With ωB97M-V//r²SCAN+rVV10, we obtain for the reaction Hf(CH3)2* + F* + Al(CH3)3(g) → Hf(CH3)3* + AlF(CH3)2(g) at a top Hf atom (originally bonded to 6 F) on HfF4(100) (1.52 nm² cell) (remark: not checked against measurements) a reaction energy of ligand uptake of 0.97 eV. With PBE0-D3(BJ)//ωB97X-D3(BJ), we obtain for gaseous MnI2 (name: manganese diiodide) (remark: not checked against measurements; probably a little low, as the bonds to iodine come out too short) a vertical first electron affinity of 1.48 eV and a VDE (anion) of 1.51 eV. Calculations on the acid dissociation [Ga(H2PO4)(H2O)5]²⁺ ⇌ [Ga(H2PO4)(OH)(H2O)4]⁺ + H⁺ in water (ligand, in any protonation state: phosphate) with ωB97M-V/SMD//B3LYP-D4 with 12 explicit outer waters (remark: this method missed its lab check; the method's mean absolute error on like measurements is 1.6 log units) yield a pK_a at 25 °C of 6.2 and a Δ_rG⦵(25 °C) of 35.5 kJ/mol. Calculations on the reaction O-H* + HfCl4 → O-HfCl3* + HCl (first ligand exchange) on GaN(0001), with OH on three in four of the top Ga atoms and H2O on the rest (1.05 nm² cell) with HSE06-D3(BJ)//r²SCAN+rVV10 (remark: not checked against measurements; other bonds change too; the polar slab has an unscreened field) yield a binding energy before reaction (negative if bound) of -2.41 eV, a reaction energy with both reactants and products at infinite separation of -1.59 eV, an energy of the adsorbed products relative to the separated reactants, before desorption of -1.91 eV and a desorption energy of the volatile product of 0.32 eV.